When an O atom (in C4H10AlO4; bonded to O and Al) of the adsorbed product of the step O-AlMe(OiPr)* + O3 → O-Al(OiPr)(OOOMe)* (earlier: AlMe2(OiPr) monomer binds at O-H and loses Me as CH4) on α-cristobalite SiO<sub>2</sub> (101) with silanol number α<sub>OH</sub> = 4.9 nm⁻² (single silanols) (areal coverage of 0.61 per square nanometer) is calculated with r2SCAN ΔSCF on r2SCAN+rVV10 geometries (remark: its lab check passed, but had no case like this; the product may have lower forms), the O 1s initial-state shift vs. the substrate line is 0.75 eV.